First-principles data

Crystal; Symmetry; Method; Frequency of the highest optical mode at Γ in the computed cell [cm-1]
SnSi3O8; P3m1; rigid-ion Morse (force field); 1134